r2SCAN gives monoclinic Ge9Sn (Cm) (remark: doubtful: it includes the strain energy of another functional's geometry) a formation energy of 0.03 eV/atom.

PW91 predicts that tetragonal C2GeMn6Zn (P4/mmm) (remark: doubtful: it includes the strain energy of another functional's geometry) has a formation energy of -0.07 eV/atom.

AM05 gives HfSiC2 (P63mc) (remark: doubtful: it includes the strain energy of another functional's geometry) a formation energy of -0.03 eV/atom.

MACE-MPA-0 (machine-learned potential) gives tetragonal Fe3Mn3N2Sn2 (P-4m2) a formation energy of -0.11 eV/atom.